Computed values

When an N atom (in C9H24HfN3; bonded to 2 C and Hf) of the adsorbed product of the step Hf(NEtMe)4 → Hf(NEtMe)3* + NEtMe* on clean (10-10) surface of wurtzite ZnO (coverage 0.75 per nm²) is calculated with r²SCAN+rVV10 (remark: the product may have lower forms), the shortest bond length N-C is 1.45 Å, the longest bond length N-C is 1.46 Å, the bond length N-Hf is 2.08 Å and the height above the adsorbate-free surface's top heavy atom is 3.8 Å.
When Hf on Ge's site in zinc-blende GeSi [F-43m] (ordered model, neutral, Hf relaxed off the site, 1e20 defects/cm³, 300 K, relaxation-time approximation) is calculated with HSE06 (partly with r²SCAN force constants) + T-matrix and Boltzmann transport (remark: the same calculation in r2SCAN missed its lab check; from a small supercell, whose images affect the defect strongly; the real, disordered material conducts heat much less well), the phonon frequency (below which 50% of the heat is carried) is 1.2 THz and the phonon mean free path (below which 50% of the heat is carried) is 170 nm.
When a cluster of 3 Al atoms on the bare monoclinic HfO$_{2}$(-111) surface (lowest form found, unreacted with the surface) is calculated with rev-vdW-DF2 (remark: the same calculation in r2SCAN+rVV10 missed its lab check; rests on an intact structure that is metastable against reacting with the surface), the binding energy per atom against isolated adatoms (positive if bound) is 0.30 eV and the energy to detach one atom as an isolated adatom is 0.72 eV.
We ran DFT-PBEsol on polar orthorhombic Hf$_{0.5}$Zr$_{0.5}$O$_{2}$ whose cation sites are 6.25% Y and 6.25% Sc, with 3.12% of the O sites vacant to compensate (stress-free, one quasi-random Hf14Zr14Y2Sc2O62 cell, uniform polarization reversal through the tetragonal structure) (remark: the same calculation in r2SCAN+rVV10 missed its lab check; the polar phase is strongly distorted; probably an upper bound; real films switch at far lower fields) and found that its intrinsic coercive field from the path's steepest slope (forward) is 6.0 MV/cm and its intrinsic coercive field from the path's steepest slope (backward) is 4.4 MV/cm.
We ran r²SCAN+rVV10//rev-vdW-DF2 on Ni(CH$_{3}$N(CH$_{3}$)CH$_{2}$CHN(CH$_{3}$)CH$_{3}$)/NiAl(110) (Al/Ni termination) (remark: the same calculation in rev-vdW-DF2 missed its lab check) and found that its formation energy (against Ni(s), CH4(g), NH3(g) and H2(g)) is 6.11 eV.
When the gas-phase dissociation SnH3(NMe2) → SnH2(NMe2) + H is calculated with ωB97M-V//ωB97X-D3(BJ) (remark: not checked against measurements), the bond dissociation energy at 0 K is 3.00 eV.
When the aqueous cleavage of the Si-O bond of Si(OCH3)2(CH2OC(O)(CH2CH2CH3))-OCH3 by acid hydrolysis with H3O⁺ (3 further explicit waters, etchant at 1 mol/L, associative path) is calculated with r²SCAN-D4/SMD//B3LYP-D4 (remark: this method missed its lab check; probably too high, as the hydronium must stay beside the bond), the Gibbs energy of the reactant complex relative to the separated reactants (25 °C) is 14.9 kJ/mol, the Gibbs energy of the first transition state relative to the separated reactants (Si-O forms and H transfer, 25 °C) is 58.0 kJ/mol, the Gibbs energy of the first intermediate relative to the separated reactants (adduct, 25 °C) is 58.5 kJ/mol, the Gibbs energy of the second intermediate relative to the separated reactants (adduct, 25 °C) is 57.9 kJ/mol, the Gibbs energy of the second transition state relative to the separated reactants (Si-O breaks and H transfer, 25 °C) is 64.9 kJ/mol and the Gibbs energy of the product complex relative to the separated reactants (25 °C) is 21.6 kJ/mol.
When an O atom (bonded to 2 Ga and 1 Zn; 2.39 Å from the defect) at interstitial H (charge -1; as H on metal; nearest metals Ga at 1.8 Å, Zn at 1.8 Å, Zn at 2.0 Å, Ga at 2.7 Å and In at 3.5 Å) in a-InGaZnO$_{4}$ cooled at a rate of 270 × 10¹² K/s is calculated with DFT-r2SCAN (remark: such values missed their lab check; a learned potential made the glass; usually not the lowest form at this charge), the quadrupole coupling C_Q of ¹⁷O is 4.41 MHz and the field-gradient asymmetry η is 0.79.